Calculated properties

Q: What does binary-encounter-Bethe (BEB) theory on Hartree-Fock orbitals with an ωB97M-V threshold give for gaseous GeS (name: germanium monosulfide) (remark: not checked against measurements)?
A: The total ionisation cross section σ_ion for 100 eV electrons is 6.89 Å², the total ionisation cross section σ_ion for 200 eV electrons is 4.95 Å², the total ionisation cross section σ_ion for 500 eV electrons is 2.69 Å² and the total ionisation cross section σ_ion for 1000 eV electrons is 1.58 Å².